Computed values

Q: What does PBEsol (partly with r²SCAN force constants) + T-matrix give for a substitutional Pt impurity at the Si site in 3C-SiC (in the q = +2 charge state) (remark: not checked against measurements; the defect's scattering is probably a little low; a charged defect's resonance can depend on the cell's size; from a small supercell, whose images affect the defect strongly)?
A: The lowest resonant phonon-scattering frequency (sharp or broad, from the scattering phase shifts) is 3.3 THz.

Task: estimate the r²SCAN + T-matrix result for F at an interstitial site in MgO (in the q = -1 charge state) (remark: not checked against measurements; the defect's scattering is probably a little low; a charged defect's resonance can depend on the cell's size).
Answer: lowest resonant phonon-scattering frequency (sharp or broad, from the scattering phase shifts) 2.5 THz